Simulation summary

| Formula | Space group | System | Functional | Remark | Result |
|---|---|---|---|---|---|
| PdAu2Zn6 | C2/m | (001) surface, 7.8 Å film | r²SCAN | - | avg. NN distance r_NN 2.579 Å; z_max − z_min of the slab's atomic positions 6.219 Å; minimum nearest-neighbour distance 2.521 Å |
| Sc6Te2Se | C2/m | (010) surface, 7.6 Å film | r²SCAN | - | avg. NN distance r_NN 2.759 Å; z_max − z_min of the slab's atomic positions 6.223 Å; minimum nearest-neighbour distance 2.565 Å |
| orthorhombic NbCo2B2 | Cmc2_1, no. 36 | (010) slab, 9.5 Å thick | r²SCAN | - | avg. NN distance r_NN 2.020 Å; z_max − z_min of the slab's atomic positions 7.904 Å; minimum nearest-neighbour distance 1.768 Å |
| trigonal RuRhCoAl | P3m1, no. 156 | (11-20) slab, 5.4 Å thick | r²SCAN | - | avg. NN distance r_NN 2.447 Å; z_max − z_min of the slab's atomic positions 4.293 Å; minimum nearest-neighbour distance 2.375 Å |
| Co6Cu | C2/m | (001) surface, 14.7 Å film | GGA-PBEsol | - | avg. NN distance r_NN 2.393 Å; z_max − z_min of the slab's atomic positions 13.34 Å; minimum nearest-neighbour distance 2.340 Å |
| orthorhombic VFePt2 | Pmmn, no. 59 | (100) slab, 6.4 Å thick | GGA-PBEsol | doubtful | avg. NN distance r_NN 2.590 Å; z_max − z_min of the slab's atomic positions 4.266 Å; minimum nearest-neighbour distance 2.571 Å |
| orthorhombic Hg3STe2 | Imm2, no. 44 | (100) slab, 4.5 Å thick | r²SCAN | - | avg. NN distance r_NN 2.590 Å; z_max − z_min of the slab's atomic positions 3.005 Å; minimum nearest-neighbour distance 2.485 Å |
| tetragonal Ir8Ni | I4/mmm, no. 139 | (110) slab, 11.4 Å thick | r²SCAN | - | avg. NN distance r_NN 2.629 Å; z_max − z_min of the slab's atomic positions 9.370 Å; minimum nearest-neighbour distance 2.597 Å |
| Tl2O2ClBr | Pmm2 | sheet, 3 layers | HSE06+D3 | - | avg. NN distance r_NN 2.350 Å; out-of-plane distance between the outermost atoms 23.38 Å; average spacing between neighboring layers 8.721 Å |
| orthorhombic barium vanadium trisulfide (BaVS3) | C222_1, no. 20 | (110) slab, 11.4 Å thick | r²SCAN | - | avg. NN distance r_NN 2.423 Å; z_max − z_min of the slab's atomic positions 10.49 Å; minimum nearest-neighbour distance 2.109 Å |
| cubic nickel (Ni) | Fm-3m, no. 225 | (111) slab, 18.0 Å thick | GGA-PBEsol | - | avg. NN distance r_NN 2.438 Å; z_max − z_min of the slab's atomic positions 15.94 Å; minimum nearest-neighbour distance 2.426 Å |
| 1T-HfSe2 | P-3m1 | sheet, 1 layer | r²SCAN+D3(BJ) | - | avg. NN distance r_NN 2.666 Å; out-of-plane distance between the outermost atoms 3.104 Å; unit-cell edge length a 3.754 Å |
| WMo4S10 | Cm | sheet, 2 layers | r²SCAN+D3(BJ) | - | avg. NN distance r_NN 2.400 Å; out-of-plane distance between the outermost atoms 9.293 Å; average spacing between neighboring layers 6.178 Å |
| orthorhombic TiAl2 | Pmmn, no. 59 | (010) slab, 9.4 Å thick | r²SCAN | - | avg. NN distance r_NN 2.760 Å; z_max − z_min of the slab's atomic positions 7.611 Å; minimum nearest-neighbour distance 2.751 Å |
| delta-Pd2Al3 | - | (10-10) slab, 14.6 Å thick | r²SCAN | - | avg. NN distance r_NN 2.508 Å; z_max − z_min of the slab's atomic positions 13.21 Å; minimum nearest-neighbour distance 2.445 Å |
| monoclinic Mo3Re2S10 | Cm, no. 8 | sheet, number of layers: 1 | r²SCAN+D3(BJ) | - | avg. NN distance r_NN 2.382 Å; out-of-plane distance between the outermost atoms 3.213 Å; unit-cell edge length a 3.148 Å; unit-cell parameter b 27.79 Å |